amorphous HfO2 with 6.7 OH per 100 Å² of surface, reaction O-H* + Mo(cht)(CO)3 → O-Mo(CO)3(cht·H)* (Mo(cht)(CO)3 = tricarbonyl(cycloheptatriene)molybdenum), 1.19 nm² periodic slab model by HSE06-D3(BJ)//r2SCAN+rVV10 (remark: not checked against measurements; one patch of a glass that a learned potential made) -> ΔEr for forming the adsorbed products from the non-interacting reactants, with the surface annealed -0.68 eV
bare W(110), reaction HfCp(OMe)3 → Hf(C5H5)(OMe)2* + OMe* (HfCp(OMe)3 = (cyclopentadienyl)trimethoxohafnium) at a full inhibitor layer of acetic acid (bound by AcOH → C2H3O2* + ½ H2; 7.4 per nm²), less one molecule per cell,, 1.48 nm² cell, gas at 10 Pa by transition-state theory on optB88-vdW//r2SCAN+rVV10 (remark: not checked against measurements; from a constrained structure, not a true saddle; the inhibitors move aside, over an unknown barrier; with estimated vibrations) -> decadic logarithm of the rate coefficient in s⁻¹ for reaction out of the adsorbed state at 250 °C -27.8
pristine TiN(100), dicarbonyl(cyclopentadienyl)(ethyl)ruthenium adsorbed on a full inhibitor layer of aniline (bound by aniline → C6H6N* + ½ H2; 4.5 per nm²), less one molecule per cell,, 1.78 nm² periodic slab model by rev-vdW-DF2//r2SCAN+rVV10 (remark: not checked against measurements) -> molecular E_ads, negative for exothermic adsorption -0.57 eV
β-Si3N4(0001) with 6.0 OH and 6.0 NH per nm², carrying the product of O-H* + Mo(MeCp)(CO)2(NO) → O-Mo(CO)2(NO)* + MeCpH, reaction Mo(CO)2(NO)* + H2 → Mo(CO)(NO)(H2)* + CO, 1.50 nm² periodic slab, gas held at 10 Pa by transition-state theory on ωB97M-V//r2SCAN+rVV10 (remark: not checked against measurements; a higher saddle may lie on the way; the precursor's own reaction is doubtful; the saddle may be that of another motion; the slab has a lower form) -> log10 of the net rate per site in s⁻¹ at 150 °C, ignoring competing reactions -5.2, log10 of the net rate per site in s⁻¹ at 250 °C, ignoring competing reactions -3.4, log10 of the net rate per site in s⁻¹ at 350 °C, ignoring competing reactions -2.2, log10 of the net rate per site in s⁻¹ at 450 °C, ignoring competing reactions -1.4
pristine Cu(111), reaction AlEt3 → C6H14Al* + H* (by C-H scission; AlEt3 = triethylaluminium) at a full inhibitor layer of aniline (bound by aniline → C6H6N* + ½ H2; 5.4 per nm²), 1.48 nm² periodic slab model by r2SCAN+rVV10 (remark: not checked against measurements; from a constrained structure, not a true saddle) -> apparent barrier (transition state vs. separated reactants) 3.65 eV, barrier height measured from the adsorbed state 4.19 eV, change in transition-state energy on inhibition, inhibited minus uninhibited, most favourable site on each surface 4.12 eV
Ru(0001) with 1 ML of H in fcc hollow sites, reaction Hf(MeCp)2Me(OMe) → C14H19HfO* + H* (by C-H scission; Hf(MeCp)2Me(OMe) = methoxo(methyl)bis(methylcyclopentadienyl)hafnium), 1.01 nm² periodic slab model by RPBE//r2SCAN+rVV10 (remark: not checked against measurements) -> ΔEr for forming the adsorbed products from the non-interacting reactants, with the surface annealed 2.13 eV
bare Ir(111), reaction [C5H14NSi]* + Hf(NMe2)4 → NMe2* + [C5H14NSi]Hf(NMe2)3* (Hf(NMe2)4 = tetrakis(dimethylamido)hafnium) at a full inhibitor layer of (dimethylamino)trimethylsilane (bound by SiMe3(NMe2) → SiC5H14N* + ½ H2; 1.9 per nm²), 1.59 nm² cell by r2SCAN+rVV10 -> shorter of the two reacting Hf-N distances at the TS 2.30 Å, longer of the two reacting Hf-N distances at the TS 2.62 Å, interatomic distance between the reacting nitrogen and iridium atoms at the transition state 2.61 Å
H-terminated Ge(100)-(2×1) (one H per dimer atom) vs. a-SiO2 (4.1 OH/nm²), initial uptake of HfCl4 with no inhibitor, precursor pressure of 10 Pa by transition-state theory on r2SCAN+rVV10 (no better than guessing on published processes) (remark: this method missed its lab check on sticking probabilities; first steps on ideal surfaces, not a film's selectivity; one patch of a glass that a learned potential made; the limits are for a further step that takes 1 s or no time; the slab has a lower form; this approach missed its lab check on selectivity) -> log10(uptake rate on H-terminated Ge / uptake rate on SiO2) at 150 °C (lower bound) -15.3, log10(uptake rate on H-terminated Ge / uptake rate on SiO2) at 250 °C (lower bound) -13.0, log10(uptake rate on H-terminated Ge / uptake rate on SiO2) at 350 °C (lower bound) -11.4, upper bound on log₁₀[r_uptake(H-terminated Ge)/r_uptake(SiO2)] at T = 150 °C -13.3, upper bound on log₁₀[r_uptake(H-terminated Ge)/r_uptake(SiO2)] at T = 250 °C -11.5, upper bound on log₁₀[r_uptake(H-terminated Ge)/r_uptake(SiO2)] at T = 350 °C -10.3
methylated amorphous SiO2 (a model of SiOCH), with 2.8 Si-CH3 and 1.4 OH per nm², reaction O-H* + Mn(iPr-amd)2 → O-Mn(iPr-amd)* + HiPr-amd (Mn(iPr-amd)2 = bis(N,N'-diisopropylacetamidinato)manganese) at a full inhibitor layer of (dimethylamino)trimethylsilane (bound by SiMe3(NMe2) + H* → SiC3H9* + C2H7N; 0.7 per nm²), 1.45 nm² cell, gas at 10 Pa by transition-state theory on rev-vdW-DF2//r2SCAN+rVV10 (remark: not checked against measurements; from a constrained structure, not a true saddle; one patch of a glass that a learned potential made; the slab may have a lower form; with estimated vibrations) -> kB T² d ln k/dT for the reaction from the adsorbed state at 250 °C 0.38 eV, decadic logarithm of the rate coefficient in s⁻¹ for reaction out of the adsorbed state at 250 °C 5.6, log10 of the reverse rate constant in s⁻¹ at 250 °C 3.3, lg(rf / s⁻¹) per site, reverse reaction excluded, T = 250 °C -2.6
amorphous MoO3 with 4.1 OH/nm² (model of the native oxide on Mo), reaction [C4H9S]* + Ru(tmm)(CO)3 → [C4H9S]Ru(tmm)(CO)2* + CO (Ru(tmm)(CO)3 = tricarbonyl(trimethylenemethane)ruthenium) at a full inhibitor layer of butanethiol (bound by BuSH + OH* → C4H9S* + H2O; 4.1 per nm²), less one molecule per cell,, 1.46 nm² periodic slab model by r2SCAN+rVV10 (remark: not checked against measurements; from a constrained structure, not a true saddle; one patch of a glass that a learned potential made) -> apparent barrier (transition state vs. separated reactants) 1.20 eV, barrier height measured from the adsorbed state 1.98 eV
amorphous Al2O3 with 7.2 OH per 100 Å² of surface, bis(acetylacetonato)dioxomolybdenum adsorbed on a full inhibitor layer of acetic acid (bound by AcOH + OH* → C2H3O2* + H2O; 5.4 per nm²), 1.11 nm² periodic slab model by transition-state theory on HSE06-D3(BJ)//r2SCAN+rVV10 (remark: not checked against measurements; crowded by its periodic images; one patch of a glass that a learned potential made; the reference layer relaxed to a lower form; the slab has a lower form; with estimated vibrations) -> Arrhenius activation energy for molecular desorption (250 °C) 0.88 eV, decadic logarithm of the molecular desorption rate constant in s⁻¹ at 150 °C 8.1, decadic logarithm of the molecular desorption rate constant in s⁻¹ at 250 °C 10.1, decadic logarithm of the molecular desorption rate constant in s⁻¹ at 350 °C 11.4
disordered RuO2/Ru(0001) with 3.8 OH nm⁻², a stand-in for ruthenium's native oxide, tricarbonyl(trimethylenemethane)ruthenium adsorbed on a full inhibitor layer of pyridine (bound by pyridine → pyridine*; 1.9 per nm²), 1.57 nm² periodic slab model by transition-state theory on optB88-vdW//r2SCAN+rVV10 (remark: not checked against measurements; its electronic state is in doubt; one patch of a glass that a learned potential made; the reference layer relaxed to a lower form; with estimated vibrations) -> Arrhenius activation energy for molecular desorption (250 °C) 1.09 eV, decadic logarithm of the molecular desorption rate constant in s⁻¹ at 150 °C 4.6, decadic logarithm of the molecular desorption rate constant in s⁻¹ at 250 °C 7.1, decadic logarithm of the molecular desorption rate constant in s⁻¹ at 350 °C 8.7